At the r2SCAN meta-GGA level, monoclinic TbO(OH) shows a DOS effective mass m_d* of the conduction band of 0.47 m0, an effective conduction band density of states (300 K) of 8e+18 cm^-3, a CB1–CB2 separation of 0.51 eV, a hole effective mass of 1.7 m0, a valence band DOS mass of 2.2 m0 and a hole effective density of states (Nv) at 300 K of 8.4e+19 cm^-3.
At the r2SCAN+rVV10 level, C11H9BrCl2O2 (space group P-1) shows a DOS effective mass m_d* of the conduction band of 7.2 m0, an effective conduction band density of states (300 K) of 4.9e+20 cm^-3, a CB1–CB2 separation of 0.05 eV, a hole effective mass of 8.1 m0, a valence band DOS mass of 9.3 m0 and a hole effective density of states (Nv) at 300 K of 7.1e+20 cm^-3.
At the r2SCAN meta-GGA level, Ce2(CN2)N2 (space group P-3m1) shows a DOS effective mass m_d* of the conduction band of 27 m0, an effective conduction band density of states (300 K) of 3.5e+21 cm^-3, a CB1–CB2 separation of 0.05 eV, a hole effective mass of 1.6 m0, a valence band DOS mass of 4.7 m0 and a hole effective density of states (Nv) at 300 K of 2.6e+20 cm^-3.
At the r2SCAN+U level, LiInCr4O8 (space group F-43m) shows a DOS effective mass m_d* of the conduction band of 1.3 m0, an effective conduction band density of states (300 K) of 3.5e+19 cm^-3, an energy separation to the next conduction band of the same spin of 0.03 eV, a hole effective mass of 4.2 m0, a valence band DOS mass of 5.2 m0 and a hole effective density of states (Nv) at 300 K of 3e+20 cm^-3.
According to r2SCAN meta-GGA, KNi2S3 (space group R-3m) has a DOS effective mass m_d* of the conduction band of 1.2 m0, an effective conduction band density of states (300 K) of 3.2e+19 cm^-3, a CB1–CB2 separation of 0.47 eV, a hole effective mass of 5.6 m0, a valence band DOS mass of 15 m0 and a hole effective density of states (Nv) at 300 K of 1.5e+21 cm^-3.
At the r2SCAN+rVV10 level, AgBiSnS4 (space group Imma) shows a DOS effective mass m_d* of the conduction band of 0.32 m0, an effective conduction band density of states (300 K) of 4.5e+18 cm^-3, a CB1–CB2 separation of 0.06 eV, a hole effective mass of 1.4 m0, a valence band DOS mass of 2.5 m0 and a hole effective density of states (Nv) at 300 K of 9.9e+19 cm^-3.
At the r2SCAN+rVV10 level, NaTlNpCl5 (space group C2/c) shows a DOS effective mass m_d* of the conduction band of 15 m0, an effective conduction band density of states (300 K) of 1.5e+21 cm^-3, an energy separation to the next conduction band of the same spin of 0.00 eV, a separation between the spin-up and spin-down conduction band minima of 0.66 eV, a hole effective mass of 13 m0 and a valence band DOS mass of 6.7 m0.
At the r2SCAN meta-GGA level, CmSb5O12 (space group R-3m) shows a DOS effective mass m_d* of the conduction band of 4.0 m0, an effective conduction band density of states (300 K) of 2e+20 cm^-3, an energy separation to the next conduction band of the same spin of 0.45 eV, a separation between the spin-up and spin-down conduction band minima of 0.02 eV, a hole effective mass of 4.8 m0 and a valence band DOS mass of 8.2 m0.
According to r2SCAN meta-GGA, Bi3ZrNbO9 (space group P21) has a DOS effective mass m_d* of the conduction band of 0.71 m0, an effective conduction band density of states (300 K) of 1.5e+19 cm^-3, a CB1–CB2 separation of 0.02 eV, a hole effective mass of 3.7 m0, a valence band DOS mass of 5.8 m0 and a hole effective density of states (Nv) at 300 K of 3.5e+20 cm^-3.
At the r2SCAN+rVV10 level, Na3I2Br (space group Immm) shows a DOS effective mass m_d* of the conduction band of 0.30 m0, an effective conduction band density of states (300 K) of 4.1e+18 cm^-3, a CB1–CB2 separation of 1.76 eV, a hole effective mass of 1.3 m0, a valence band DOS mass of 3.1 m0 and a hole effective density of states (Nv) at 300 K of 1.4e+20 cm^-3.
At the r2SCAN meta-GGA level, CaRuO3 (space group Cmcm) shows a DOS effective mass m_d* of the conduction band of 2.9 m0, an effective conduction band density of states (300 K) of 1.3e+20 cm^-3, an energy separation to the next conduction band of the same spin of 0.02 eV, a hole effective mass of 2.4 m0, a valence band DOS mass of 14 m0 and a hole effective density of states (Nv) at 300 K of 1.4e+21 cm^-3.
According to r2SCAN meta-GGA, RbBa2ReN4 (space group Pmn21) has a DOS effective mass m_d* of the conduction band of 1.3 m0, an effective conduction band density of states (300 K) of 3.7e+19 cm^-3, a CB1–CB2 separation of 0.46 eV, a hole effective mass of 4.8 m0, a valence band DOS mass of 6.0 m0 and a hole effective density of states (Nv) at 300 K of 3.7e+20 cm^-3.
According to r2SCAN meta-GGA, orthorhombic LaYO3 has a DOS effective mass m_d* of the conduction band of 3.8 m0, an effective conduction band density of states (300 K) of 1.9e+20 cm^-3, a CB1–CB2 separation of 0.08 eV, a hole effective mass of 3.1 m0, a valence band DOS mass of 8.6 m0 and a hole effective density of states (Nv) at 300 K of 6.3e+20 cm^-3.
At the r2SCAN meta-GGA level, Ba3Gd4O9 (space group R3) shows a DOS effective mass m_d* of the conduction band of 0.57 m0, an effective conduction band density of states (300 K) of 1.1e+19 cm^-3, an energy separation to the next conduction band of the same spin of 0.92 eV, a separation between the spin-up and spin-down conduction band minima of 0.02 eV, a hole effective mass of 5.8 m0 and a valence band DOS mass of 7.9 m0.
At the r2SCAN meta-GGA level, ScRhO3 (space group Cmcm) shows a DOS effective mass m_d* of the conduction band of 1.2 m0, an effective conduction band density of states (300 K) of 3.2e+19 cm^-3, a CB1–CB2 separation of 0.48 eV, a hole effective mass of 3.5 m0, a valence band DOS mass of 5.6 m0 and a hole effective density of states (Nv) at 300 K of 3.3e+20 cm^-3.
At the r2SCAN+rVV10 level, BaSrAgBi (space group F-43m) shows a DOS effective mass m_d* of the conduction band of 0.93 m0, an effective conduction band density of states (300 K) of 2.3e+19 cm^-3, a CB1–CB2 separation of 0.79 eV, a hole effective mass of 0.20 m0, a valence band DOS mass of 1.1 m0 and a hole effective density of states (Nv) at 300 K of 2.9e+19 cm^-3.
According to r2SCAN meta-GGA, MnGa2TeS3 (space group P1) has a DOS effective mass m_d* of the conduction band of 1.6 m0, an effective conduction band density of states (300 K) of 5.3e+19 cm^-3, an energy separation to the next conduction band of the same spin of 0.03 eV, a hole effective mass of 2.2 m0, a valence band DOS mass of 4.4 m0 and a hole effective density of states (Nv) at 300 K of 2.3e+20 cm^-3.
At the r2SCAN meta-GGA level, CrAsS (space group Pca21) shows a DOS effective mass m_d* of the conduction band of 1.6 m0, an effective conduction band density of states (300 K) of 5.3e+19 cm^-3, an energy separation to the next conduction band of the same spin of 0.00 eV, a separation between the spin-up and spin-down conduction band minima of 0.23 eV, a hole effective mass of 0.80 m0 and a valence band DOS mass of 2.0 m0.
According to r2SCAN+U+rVV10, CsGe2VBr8 (space group P-3) has a DOS effective mass m_d* of the conduction band of 14 m0, an effective conduction band density of states (300 K) of 1.4e+21 cm^-3, an energy separation to the next conduction band of the same spin of 1.23 eV, a hole effective mass of 3.4 m0, a valence band DOS mass of 9.7 m0 and a hole effective density of states (Nv) at 300 K of 7.6e+20 cm^-3.
According to r2SCAN meta-GGA, Na2BeSiS4 (space group I-4) has a DOS effective mass m_d* of the conduction band of 0.68 m0, an effective conduction band density of states (300 K) of 1.4e+19 cm^-3, a CB1–CB2 separation of 0.30 eV, a hole effective mass of 1.1 m0, a valence band DOS mass of 1.3 m0 and a hole effective density of states (Nv) at 300 K of 3.6e+19 cm^-3.
At the r2SCAN+U level, Rb2Ni3PdF12 (space group R-3m) shows a DOS effective mass m_d* of the conduction band of 13 m0, an effective conduction band density of states (300 K) of 1.2e+21 cm^-3, an energy separation to the next conduction band of the same spin of 0.00 eV, a separation between the spin-up and spin-down conduction band minima of 0.02 eV, a hole effective mass of 2.9 m0 and a valence band DOS mass of 3.0 m0.
At the r2SCAN+rVV10 level, C7H7N3O6 (space group P-1) shows a DOS effective mass m_d* of the conduction band of 6.7 m0, an effective conduction band density of states (300 K) of 4.4e+20 cm^-3, a CB1–CB2 separation of 0.04 eV, a hole effective mass of 4.9 m0, a valence band DOS mass of 8.5 m0 and a hole effective density of states (Nv) at 300 K of 6.2e+20 cm^-3.
At the r2SCAN meta-GGA level, Ba2ThO4 (space group Pbam) shows a DOS effective mass m_d* of the conduction band of 0.74 m0, an effective conduction band density of states (300 K) of 1.6e+19 cm^-3, a CB1–CB2 separation of 0.51 eV, a hole effective mass of 6.4 m0, a valence band DOS mass of 9.4 m0 and a hole effective density of states (Nv) at 300 K of 7.2e+20 cm^-3.
At the r2SCAN+rVV10 level, KCuAsCl6 (space group C2) shows a DOS effective mass m_d* of the conduction band of 5.2 m0, an effective conduction band density of states (300 K) of 3e+20 cm^-3, an energy separation to the next conduction band of the same spin of 2.40 eV, a hole effective mass of 5.1 m0, a valence band DOS mass of 4.6 m0 and a hole effective density of states (Nv) at 300 K of 2.5e+20 cm^-3.